Computed values

Crystal & Space group & System & Theory & Mean relative phonon linewidth at 600 K (BTE, r2SCAN) [%] & Proportion of κ_L due to wave-like phonon tunnelling at 600 K (Boltzmann equation, r2SCAN) [%] \\
\hline
chalcopyrite As2CdSn & - & temperature: 600 & Boltzmann equation in r2SCAN+rVV10 & 3.08 & 4.15 \\
AsTeZr & Immm & temperature: 600 & Boltzmann equation in r2SCAN+rVV10 & 1.43 & 2.09 \\